Calculated properties

Y4Pt4GaSn (P4/m); DFT (r2SCAN) (remark: doubtful: the cell and its end members may not have kept one structure); ΔE_mix vs. P4/mbm Y₂Pt₂Sn and P4/mbm Y₂Pt₂Ga: 2.266 meV/atom